Crystal, Symmetry, System, Functional, Remark, Result
cadmium telluride CdTe, F-43m, "in tension along [110], other stresses relaxed", RPBE, -, true axial stress σt under 30% tensile strain 4.51 GPa; true axial stress σt under 32.5% tensile strain 4.46 GPa; true axial stress σt under 35% tensile strain 4.38 GPa
hafnium nitride HfN, Fm-3m, "in tension along [100], other stresses relaxed", GGA-PBEsol, -, true axial stress σt under 1% tensile strain 5.94 GPa; true axial stress σt under 2.5% tensile strain 13.4 GPa; true axial stress σt under 5% tensile strain 22.9 GPa; true axial stress σt under 7.5% tensile strain 29.6 GPa
Ta, Im-3m, "in tension along [210], other stresses relaxed", RPBE, -, true axial stress σt under 1% tensile strain 1.49 GPa; true axial stress σt under 2.5% tensile strain 3.77 GPa; true axial stress σt under 5% tensile strain 7.25 GPa; true axial stress σt under 7.5% tensile strain 9.88 GPa; true axial stress σt under 10% tensile strain 11.5 GPa; true axial stress σt under 12.5% tensile strain 13.1 GPa
tungsten silicide WSi2, I4/mmm, "C11b structure, under a constant hydrostatic tension of 2 GPa, in tension along [100], other stresses relaxed, stress and strain counted from the hydrostatic state", RPBE, past the first instability in r2SCAN, true axial stress σt under 13.8% tensile strain 32.5 GPa; true axial stress σt under 15% tensile strain 32.5 GPa; true axial stress σt under 16.2% tensile strain 31.8 GPa; true axial stress σt under 17.5% tensile strain 29.4 GPa
gallium nitride GaN, P6_3mc, "wurtzite structure, under a constant hydrostatic tension of 2 GPa, in tension along [0001], other stresses relaxed, stress and strain counted from the hydrostatic state", r²SCAN, -, true axial stress σt under 1% tensile strain 3.61 GPa; true axial stress σt under 2.5% tensile strain 8.89 GPa; true axial stress σt under 5% tensile strain 17.0 GPa; true axial stress σt under 7.5% tensile strain 24.0 GPa; true axial stress σt under 10% tensile strain 29.3 GPa; true axial stress σt under 12.5% tensile strain 32.0 GPa
cobalt silicide CoSi2, Fm-3m, "fluorite-type structure, in tension along [111], other stresses relaxed", RPBE, -, true axial stress σt under 1% tensile strain 2.12 GPa; true axial stress σt under 2.5% tensile strain 4.98 GPa; true axial stress σt under 5% tensile strain 8.64 GPa; true axial stress σt under 6.2% tensile strain 9.38 GPa; true axial stress σt under 7.5% tensile strain 9.59 GPa; true axial stress σt under 8.8% tensile strain 9.87 GPa
titanium nitride TiN, Fm-3m, "in tension along [110], other stresses relaxed", r²SCAN, past the first instability in r2SCAN, true axial stress σt under 15% tensile strain 46.0 GPa; true axial stress σt under 17.5% tensile strain 49.1 GPa; true axial stress σt under 20% tensile strain 51.3 GPa; true axial stress σt under 22.5% tensile strain 52.5 GPa; true axial stress σt under 25% tensile strain 53.5 GPa; true axial stress σt under 27.5% tensile strain 54.5 GPa
Rh, Fm-3m, "under a constant hydrostatic pressure of 4 GPa, in tension along [100], other stresses relaxed, stress and strain counted from the hydrostatic state", GGA-PBEsol, -, true axial stress σt under 1% tensile strain 3.59 GPa; true axial stress σt under 2.5% tensile strain 8.80 GPa; true axial stress σt under 5% tensile strain 16.8 GPa; true axial stress σt under 7.5% tensile strain 23.9 GPa; true axial stress σt under 10% tensile strain 29.6 GPa